With HSE06 on r2SCAN+rVV10 geometries, we obtain for a coherent periodic TiO2/SiO2 multilayer in the anatase structure with (001)-oriented layers (2 and 2 cation planes in turn, stress-free, space group P21/m) (remark: not checked against measurements) a calculated band-gap energy of 3.84 eV.
Calculations on the gas-phase dissociative ionization e⁻ + GaMeI → GaI⁺ + CH3 + 2 e⁻ with r2SCAN-D4//ωB97X-D3(BJ) (remark: not checked against measurements) yield a thermochemical reaction threshold ΔE(0 K) of 10.00 eV.
With BEEF-vdW on rescaled rev-vdW-DF2 geometries, we obtain for one I atom filling a single Si vacancy in the uppermost plane of the Ni/Si-terminated NiSi (010) facet (axes b < a < c, I relaxes off the site) (remark: the same calculation in rev-vdW-DF2 missed its lab check on pure metals) a substitution energy ΔE_sub (I source: HI gas minus 0.5 H2, Si sink: solid Si) of -1.12 eV and an E_seg (vs. equivalent site 5.0 Å deep, negative when this site is preferred) of -4.79 eV.
With LDA, we obtain for wurtzite ZnO containing 33.3 at.% magnesium relative to total cations ((0001) film at +3% biaxial strain, one quasi-random Zn32Mg16O48 cell) (remark: not checked against measurements) a static dielectric constant perpendicular to c at fixed strain of 7.97 and an ε33^S (static) of 9.81.
With LAK on r2SCAN geometries, we obtain for an In atom (bonded to 6 O; 3.66 Å from the defect) at interstitial H (charge -1; as H on metal; nearest metals Zn at 1.7 Å, In at 1.9 Å, Zn at 2.6 Å, Ga at 2.8 Å and Ga at 3.0 Å) in a-InGaZnO4 (cooling rate 270 K/ps) (remark: such values missed their lab check, which had only other elements; a learned potential made the glass; usually not the lowest form at this charge) a QCC C_Q for In-115 of 165 MHz.
With scalar-relativistic CCSD(T), we obtain for an isolated H⁰–S⁰ atom pair (lowest electronic state found, relative to the separate atoms) (remark: not checked against measurements) an interatomic potential at 0.05 Å of 3331.5 eV, an interatomic potential at 0.07 Å of 2141.2 eV, an interatomic potential at 0.1 Å of 1286.5 eV, an interatomic potential at 0.125 Å of 908.7 eV, an interatomic potential at 0.15 Å of 671.7 eV and an interatomic potential at 0.2 Å of 405.1 eV.
With rev-vdW-DF2, we obtain for CH3C(C)C/Ni(111) a net QTAIM charge on the adsorbate of -0.76 e, a work function change upon adsorption at one adsorbate per 0.85 nm² of -0.54 eV and a largest harmonic frequency of the adsorbed species of 3029 cm⁻¹.
With r2SCAN, we obtain for a free-standing (010) slab, 0.72 nm thick, of platinum silicide (#62) (4 atomic layers, 300 K, current along [001]) (remark: not checked against measurements) a ballistic Landauer conductance per width of 3.78 G₀/nm, a G_ballistic/A of 0.405 ×10¹⁵ S/m², a ballistic conductance per unit area relative to bulk of 1.04 and a CRTA conductivity divided by the bulk value at identical τ of 0.563.
With rev-vdW-DF2, we obtain for SiH3SiH2SiH2* → SiH2SiH2* + SiH3* on Si-terminated tetragonal MoSi2(112) (remark: not checked against measurements) a reaction energy E_rxn, non-interacting separate adsorbates of -0.82 eV.
With HSE06, we obtain for one Cl atom replacing one O atom in amorphous Ga-Zn oxide (Ga:Zn atomic ratio 1:5) (at an O site originally bonded to Zn at 1.90 Å, Zn at 1.95 Å, Zn at 1.99 Å, Zn at 2.06 Å) (remark: a learned potential made the glass; not checked against measurements; one site in one model) a ΔE_rxn of O vacancy filling (½Cl2 reference, charge 0 → +1, EF = EC, negative when favored) of -1.89 eV and a ΔE_rxn of O vacancy filling (½Cl2 reference, charge +2 → +1, EF = EC, negative when favored) of -2.51 eV.
Calculations on Zr on Si's site in 3C-SiC (F-43m) (neutral, 1e20 defects/cm³, 300 K, relaxation-time approximation) with PBEsol (partly with r2SCAN force constants) + T-matrix and Boltzmann transport (remark: the same calculation in r2SCAN missed its lab check; may not be converged in the phonon mesh; from a small supercell, whose images affect the defect strongly) yield a phonon frequency f_50 at 50% of the accumulated κph of 2.6 THz and a mean free path below which phonons carry 50% of the heat of 710 nm.
With rev-vdW-DF2, we obtain for CH3C(CH)O(ads) on TiN(100) with N/Ti termination a closest C(ads)–Ti(surf) contact of 2.10 Å, a closest O(ads)–Ti(surf) contact of 1.90 Å, a length of the C–H bond in the adsorbed state of 1.10 Å, a maximum C-C bond length within the adsorbate of 1.51 Å and a length of the C–O bond in the adsorbed state of 1.34 Å.
With r2SCAN-D4/SMD//B3LYP-D4, we obtain for the aqueous cleavage of the Si-O bond of Si(OSiH3)2(SiH3)-OSiH3 (a cluster model of silicon's native oxide) by acid hydrolysis with H3O⁺ (3 further explicit waters, etchant at 1 mol/L, an alternative to the lowest path found, direct path with no adduct) (remark: this method missed its lab check; probably too high, as the hydronium must stay beside the bond) a Gibbs free energy barrier at 25 °C (largest rise from the reactants or any preceding minimum) of 104.3 kJ mol⁻¹.
Calculations on a Si atom (bonded to 4 O at 1.58 to 1.64 Å; 5.3 Å into the amorphous SiO2 from the interface) in a stack of amorphous HfO2 film on amorphous SiO2 with r2SCAN ΔSCF on HSE06 geometries (remark: atoms' shifts narrowly missed their lab check; one small model of the interface; the frozen core made Si's shifts 12% too large in test molecules) yield a ΔBE(Si 2p) vs. the amorphous SiO2 interior mean of 0.00 eV.
With r2SCAN-D4//ωB97X-D3(BJ), we obtain for the gas-phase reaction Hf(N(CH3)2)3Cp + cyclo[NHSiH2NHSiH2] → Hf(cyclo[NSiH2NHSiH2])(N(CH3)2)3 + CpH (second reactant: a molecular model of a silazane ring of two Si; surface modeled: silicon nitride) (remark: not checked against measurements; a structure keeps a stray imaginary mode) an enthalpy of activation at 298 K (singlet pathway, from separated reactants) of 80.1 kJ mol⁻¹.
Calculations on NbOsTe4 (#31) (r2SCAN structure, axes a < b < c) with r2SCAN + Boltzmann transport with a constant mean free path (remark: not checked against measurements; without dispersion, so weakly bound layers or chains may lie too far apart) yield a three-axis-averaged transverse orbital Δρ/ρ(0) at Bℓ = 100 T nm (ℓ the mean free path) of 2.5 %, a three-axis-averaged transverse orbital Δρ/ρ(0) at Bℓ = 1000 T nm (ℓ the mean free path) of 89 %, a longitudinal Lorentz-force magnetoresistance Δρ/ρ0 (three-axis mean, B × mean free path = 100 T nm) of 0.59 % and a longitudinal Lorentz-force magnetoresistance Δρ/ρ0 (three-axis mean, B × mean free path = 1000 T nm) of 11 %.